At the r²SCAN+SOC level, Y6PtZn5 (space group Cmmm) shows a density of states within about 0.4 eV of the Fermi level of 0.624 states/eV per atom.
At the rev-vdW-DF2 level, Ag1 Zr3 (space group Pm3̄n) shows a density of states within about 0.4 eV of the Fermi level of 1.172 states/eV per atom.
At the DFT (r2SCAN) level, Hg substituting for Al in Heusler NbCo2Al (space group Fm-3m) (1 in 8) shows a density of states within about 0.4 eV of the Fermi level of 0.333 states/eV per atom, a spin polarisation near the Fermi level of 64.93 %, a net spin moment of the cell of 15 μB and a largest spin moment on one atom of 1.162 μB.
At the N12 level, La3 Sb4 Y1 (space group Cmmm) shows a density of states within about 0.4 eV of the Fermi level of 0.232 states/eV per atom.
According to HSEsol, Nb-site Au (Au_{Nb}) (site 2 of 2) in Ir1 Nb1 (space group Pmma) (1 out of 12) has a density of states within about 0.4 eV of the Fermi level of 0.551 states/eV per atom.
According to hybrid DFT (HSE06), Al1 Au1 Nb1 (space group P6̄m2) has a density of states within about 0.4 eV of the Fermi level of 0.443 states/eV per atom.
At the DFT (r2SCAN) level, a neutral Co vacancy (site 5 of 5) in NbCo3 (space group P3m1) (36-atom cell) (remark: not the ground state) shows a density of states within about 0.4 eV of the Fermi level of 1.119 states/eV per atom, a spin polarisation near the Fermi level of -29.81 %, a net spin moment of the cell of 41.47 μB and a largest spin moment on one atom of 1.810 μB.
At the HLE17 level, Co-site Cu (Cu_{Co}) (site 1 of 2) in G-phase Ti₆Co₇Al₁₆ (1 out of 7) shows a density of states within about 0.4 eV of the Fermi level of 0.609 states/eV per atom.
At the rVV10 level, Mo1 S8 Ta2 W1 (space group P3m1) shows a density of states within about 0.4 eV of the Fermi level of 0.342 states/eV per atom.
At the DFT (r2SCAN) level, Ag-site Ni (Ni_{Ag}) in Ag1 Au6 (space group P4/mmm) (1 out of 4) shows a density of states within about 0.4 eV of the Fermi level of 0.292 states/eV per atom.
At the rMS-RPBEl level, Bi incorporated on the Al sublattice in NiAs-type AlP (1 in 24) shows a density of states within about 0.4 eV of the Fermi level of 0.147 states/eV per atom.
At the DFT (r2SCAN) level, Ta-site Mn (Mn_{Ta}) in Mo1 Nb1 Ta1 W1 (space group Cmm2) (1 out of 9) shows a density of states within about 0.4 eV of the Fermi level of 0.623 states/eV per atom.
According to BEEF-vdW, Al1 As2 B4 P2 Sb1 (space group Imm2) has a density of states within about 0.4 eV of the Fermi level of 0.124 states/eV per atom.
At the hybrid DFT (HSE06) level, Ni-site Fe (Fe_{Ni}) in Al1 La5 Ni2 (space group Fmmm) (1 out of 8) (remark: doubtful: a missing or small moment may come from starting with too little spin, or none) shows a density of states within about 0.4 eV of the Fermi level of 0.832 states/eV per atom.
At the r²SCAN+D3(BJ) level, silver(II) hexafluoroantimonate (AgSb₂F₁₂) (space group P1̄) shows a density of states within about 0.4 eV of the Fermi level of 0.209 states/eV per atom.
According to r²SCAN+rVV10, lead(IV) oxide (PbO₂) (space group Pnma) has a density of states within about 0.4 eV of the Fermi level of 0.531 states/eV per atom.
According to BEEF-vdW, a neutral Ni vacancy (V_{Ni}) in Ga2 Mn1 Ni1 Rh4 (space group P4/mmm) (supercell size: 32 atoms) has a density of states within about 0.4 eV of the Fermi level of 0.780 states/eV per atom, a spin polarisation near the Fermi level of 15.56 %, a net spin moment of the cell of 21.31 μB and a largest spin moment on one atom of 3.416 μB.
At the DFT (PBEsol) level, neutral Cu on the In site (Cu_{In}) in Cu2 In1 O4 (space group I4₁/a) (supercell size: 28 atoms) shows a density of states within about 0.4 eV of the Fermi level of 0.446 states/eV per atom, a spin polarisation near the Fermi level of -2.89 %, a net spin moment of the cell of 0.330 μB and a largest spin moment on one atom of 0.250 μB.
According to hybrid DFT (HSE06), Ta-site Zr (Zr_{Ta}) (3-fold site) in Ta₃AlC₂ MAX phase (1 out of 24) has a density of states within about 0.4 eV of the Fermi level of 0.186 states/eV per atom.
At the DFT (r2SCAN) level, Co2 Mn3 Ni4 Pt3 (space group P4mm) shows a density of states within about 0.4 eV of the Fermi level of 0.592 states/eV per atom, a spin polarisation near the Fermi level of -37.14 % and a largest spin moment on one atom of 3.959 μB.
At the DFT (PBEsol) level, Co-site Ni (Ni_{Co}) in Co1 W1 (space group P6₃/mmc) (1 out of 18) shows a density of states within about 0.4 eV of the Fermi level of 0.930 states/eV per atom.
At the r²SCAN+SOC level, Sn-site Cd (Cd_{Sn}) (site 1 of 3) in Ca1 Nb6 Sn6 (space group P6/mmm) (1 out of 12) shows a density of states within about 0.4 eV of the Fermi level of 0.578 states/eV per atom.
According to DFT (r2SCAN), vanadium-site Mo (Mo_{V}) in B2 Cr1 V1 (space group Amm2) (1 out of 7) has a density of states within about 0.4 eV of the Fermi level of 0.510 states/eV per atom.
At the hybrid DFT (HSE06) level, Te-site P (P_{Te}) (site 1 of 2) in Sb1 Se3 Te4 Y8 (space group R3̄m) (1 out of 8) shows a density of states within about 0.4 eV of the Fermi level of 0.361 states/eV per atom.
At the PBEsol+SOC level, Co1 Ir3 La2 (space group R3̄m) shows a density of states within about 0.4 eV of the Fermi level of 1.034 states/eV per atom.
According to HSE06+D3(BJ), S-site Br (Br_{S}) (site 1 of 7) in Mo2 Nb2 S7 Se1 (space group P3m1) (1 out of 21) has a density of states within about 0.4 eV of the Fermi level of 0.265 states/eV per atom.
According to MVS, B1 hafnium mononitride has a density of states within about 0.4 eV of the Fermi level of 0.279 states/eV per atom.
According to OFR2, Al5 Cd1 Co6 Si3 (space group P31m) (intermediate defect pair) has a density of states within about 0.4 eV of the Fermi level of 0.627 states/eV per atom.
At the HSE06+D3(BJ) level, Se-site As (As_{Se}) in S6 Se2 Ta1 W3 (space group Pmm2) (1 out of 4) shows a density of states within about 0.4 eV of the Fermi level of 0.169 states/eV per atom.
At the DFT (PBEsol) level, a neutral Fe vacancy (V_{Fe}) (site 2 of 4) in Fe7 Ni1 (space group R3̄m) (supercell size: 32 atoms) shows a density of states within about 0.4 eV of the Fermi level of 1.039 states/eV per atom, a spin polarisation near the Fermi level of -12.10 %, a net spin moment of the cell of 68.05 μB and a largest spin moment on one atom of 2.712 μB.
At the DFT-LDA level, Al1 Ti3 V2 (space group Cmmm) shows a density of states within about 0.4 eV of the Fermi level of 1.568 states/eV per atom.
According to DFT (PBEsol), neutral Sc on the Pd site (Sc_{Pd}) in Au1 Pd1 Sc1 Zn1 (space group F4̄3m) (supercell size: 32 atoms) has a density of states within about 0.4 eV of the Fermi level of 0.572 states/eV per atom.